Computed values

compound; symmetry; system; theory; result
Ca₂CuO₂Br₂; -; 2D sheet, +0.8% biaxial strain in its plane; DFT (LDA); softest optical mode frequency at q = 0 (negative if unstable) 59.32 1/cm
NbMoS₄ (niobium molybdenum sulfide); #160; -; GFN1-xTB (tight binding); softest optical mode frequency at q = 0 (negative if unstable) 19.68 1/cm
CaC2-type lutetium dicarbide; -; -; PET-OMAD-S (machine-learned potential); softest optical mode frequency at q = 0 (negative if unstable) 297.6 1/cm
Ba₂HgZnO₄ (barium mercury zinc oxide); #123; +1% biaxial strain in the (001) plane; DFT-PBE; softest optical mode frequency at q = 0 (negative if unstable) 46.00 1/cm
Pt₃NiSi₄ (platinum nickel silicide); #6; -; PET-OMat-S (machine-learned potential); softest optical mode frequency at q = 0 (negative if unstable) 40.90 1/cm
Sc2LaAlO6; R3; -; MACE-MPA-0 (machine-learned potential); softest optical mode frequency at q = 0 (negative if unstable) 79.72 1/cm
cubic cadmium(II) selenide; #216; +3% uniaxial strain along [001]; vdW-DF-C09; softest optical mode frequency at q = 0 (negative if unstable) 176.8 1/cm
Ti₂WCN₂; #44; -; PET-OMAD-S (machine-learned potential); softest optical mode frequency at q = 0 (negative if unstable) 163.8 1/cm
B2 MgAu; -; -1.5% biaxial strain in the (111) plane; PET-OMat-S (machine-learned potential); softest optical mode frequency at q = 0 (negative if unstable) 180.8 1/cm
Li₈GeO₆; #148; -; rigid-ion Morse (force field); softest optical mode frequency at q = 0 (negative if unstable) 162.6 1/cm
MgCd₂ZnS₄ (magnesium cadmium zinc sulfide); #156; -2.4% uniaxial strain along [11-20]; DFT-PBEsol; "softest optical mode frequency at q = 0 (negative if unstable) 34.28 1/cm; relative permittivity ε_r (electronic contribution, averaged over directions) 5.607; mean long-wavelength refractive index 2.368"
SnSiC₂; #160; -; DFT-PBEsol; "softest optical mode frequency at q = 0 (negative if unstable) 167.3 1/cm; relative permittivity ε_r (electronic contribution, averaged over directions) 8.349"
Rb₄PBr; #187; -; PET-MAD-S 1.6 (machine-learned potential); softest optical mode frequency at q = 0 (negative if unstable) 16.74 1/cm
NbTaTi₆Si₈ (niobium tantalum titanium silicide); #25; -; SevenNet-l3i5 (machine-learned potential); softest optical mode frequency at q = 0 (negative if unstable) -49.71 1/cm
Rh2O3; R-3c; +1% biaxial strain in the (0001) plane; PET-OMat-S (machine-learned potential); softest optical mode frequency at q = 0 (negative if unstable) 185.2 1/cm
ScGa3Al2As6; P3m1; -; DFT-PBEsol; softest optical mode frequency at q = 0 (negative if unstable) 17.25 1/cm